RPBE predicts that a sheet of ordered HfSe0.75S1.25 (-1.2% equibiaxial in-plane strain) has an IP of 5.64 eV. GGA-PBEsol predicts that YSc2Al2N5 (R-3m) (remark: without LO-TO splitting) has an ω_max(Γ) of 703 cm⁻¹. PBE+D3(BJ) gives Se (C2/m) a ΔE relative to P3121 of 99.01 meV/atom. PET-MAD-S 1.6+D3(BJ) (machine-learned potential) gives GaAl3N4 (P3m1) (+0.8% uniaxial strain along [0001]) (remark: without LO-TO splitting) an ω_max(Γ) of 819 cm⁻¹. PET-OMat-S (machine-learned potential) gives MnCr2CoB2 (Cm) a lowest optical phonon frequency at Γ (imaginary shown as negative) of 176.3 cm⁻¹. LDA gives ZrN (P63/mmc) (under uniaxial strain of +1% in the [0001] direction, other dimensions fixed) (remark: doubtful) an average Fermi velocity of 4.708 10⁵ m/s. BLYP gives YZnGaO4 (R3m) (-1.6% (10-10) biaxial strain) a me* of 0.38 m_0. GGA-PBEsol gives ordered Pt2Ge0.5Si0.5 (P-6m2) (pressurized to 6 GPa) a DOS within ~0.2 eV of EF of 0.462 states/eV per atom.